DFT results

crystal & case & functional & remark & BE(Pd 3d5/2) relative to the Fermi edge with single-line experimental calibration [eV] & binding energy offset of the palladium 3d5/2 photoemission peak from the substrate's own peak [eV] \\
\hline
bare Pd(111) surface & surface Pd atom (bonded to 9 Pd, and to 2 C of the adsorbate; 0.1 Å above the adsorbate-free surface's top heavy atom; one of 2 alike) beside reacted MgCp2 (split into C5H5Mg (on Pd) and C5H5 (on Pd)), adsorbed at a surface density of 0.95 × 10¹⁴ per cm² & RPBE ΔSCF on r2SCAN+rVV10 geometries & its lab check passed, but had no case like this; other products may be lower & 335.72 & 0.63 \\